DFT results

compound; space group; functional; cell volume per atom [Å³/atom]
Ba₃In₂Bi₄; C2/m, #12; PET-OMAD-S (machine-learned potential); 37.3